First-principles data

## Ga1 In1 N4 Sc2 (P3m1, #156), neutral point defect Sc_i, 32-atom host supercell, chemical potentials taken from the elemental phases
MACE-MPA-0 (machine-learned potential) results
defect formation enthalpy ΔHf: 1.2 eV

## 2H-lead(II) iodide, neutral point defect Va_I, -3% biaxial (0001) strain, 27-atom supercell, Pb-rich conditions
rev-vdW-DF2 results
remark: doubtful
defect formation enthalpy ΔHf: 1.2 eV

## Ge1 Sn1 (P63mc, #186), neutral point defect Va_Ge, 36-atom host supercell, Ge-rich regime
MACE-MPA-0 (machine-learned potential) results
defect formation enthalpy ΔHf: 1.0 eV

## Li2 Nb1 O6 Ta1 (R3, #146), neutral point defect Va_Nb, 40-atom host supercell, chemical potentials taken from the elemental phases
rVV10 results
remark: doubtful: it includes the strain energy of another functional's geometry
defect formation enthalpy ΔHf: 16.8 eV

## Al5 Ga1 N6 (Cm, #8), neutral point defect Va_Al (site 5 of 5), 36-atom host supercell, chemical potentials taken from the elemental phases
DFT (LDA) results
defect formation enthalpy ΔHf: 10.1 eV

## As2 Ga4 P1 Sb1 (Pm, #6), neutral point defect Sb_As (site 1 of 2), biaxially strained by -2.4% in the (001) plane (ordered-cell indices), supercell of 32 atoms, chemical potentials of the pure elements
SevenNet-0 (machine-learned potential) results
defect formation enthalpy ΔHf: 0.6 eV

## Mn2 S1 Se1 (R-3m, #166), neutral point defect S_Se, 28-atom host supercell, chemical potentials taken from the elemental phases
PET-OMat-S (machine-learned potential) results
defect formation enthalpy ΔHf: -0.3 eV

## lithium peroxide (P-62m, #189), neutral point defect Va_Li (site 1 of 2), 36-atom host supercell, Li-rich regime
MACE-MPA-0 (machine-learned potential) results
defect formation enthalpy ΔHf: 3.1 eV

## LaAlO3 (I4/mcm), neutral La vacancy, 40-atom cell, from the pure elements
DFT-PBE results
defect formation enthalpy ΔHf: 11.9 eV

## C1 Ge3 Si4 (R3m, #160), neutral point defect C_Si (site 2 of 4), 32-atom host supercell, chemical potentials taken from the elemental phases
DFT (LDA) results
remark: doubtful: it includes the strain energy of another functional's geometry
defect formation enthalpy ΔHf: 2.1 eV

## C14 zirconium dialuminide, neutral point defect C_i, 36-atom host supercell, Al-rich regime
PET-MAD-S 1.6 (machine-learned potential) results
defect formation enthalpy ΔHf: 1.8 eV

## beta-silicon nitride (P63/m, #176), neutral point defect Si_i, 28-atom host supercell, Si-rich regime
PBE+D3 results
remark: doubtful: it includes the strain energy of another functional's geometry
defect formation enthalpy ΔHf: 6.3 eV